- a free-standing (100) film of 6 cation layers cut from polar orthorhombic (Pca21) Hf0.5Zr0.5O2, polar axis c, Hf and Zr in alternate planes, 1×2 cell, bare, doped with 1 Sr for Hf and 1 O vacancy per 51 Å² cell, dopants in the middle layers: r2SCAN+rVV10 (remark: not checked against measurements) solution energy (taking up rock-salt SrO and giving off monoclinic HfO2) 1.312 eV per Sr
- a free-standing (101) film of 6 cation layers cut from tetragonal (P42/nmc) ZrO2, indexed on a 3.6 × 3.6 × 5.2 Å cell, bare, doped with 1 Sr for Zr and 1 O vacancy per 45 Å² cell, dopants in the second cation layer: r2SCAN+rVV10 (remark: not checked against measurements) solution energy (taking up rock-salt SrO and giving off monoclinic ZrO2) -0.510 eV per Sr, change on doping in the vacuum-level step (face near the dopants minus far face) -0.85 eV